Ta₆C₅N (Amm2) | OFR2 (remark: doubtful: it includes the strain energy of another functional's geometry) | TaN–TaC mixing energy (P6̄2m endmembers as reference): -20.53 meV atom⁻¹